[r2SCAN+rVV10] C35H33NO4S [P1]: avg. Bader vol. (C) = 10.4 Å³, avg. Bader vol. (H) = 6.4 Å³, avg. Bader vol. (O) = 18.3 Å³, avg. Bader vol. (N) = 11.4 Å³, avg. Bader vol. (S) = 5.5 Å³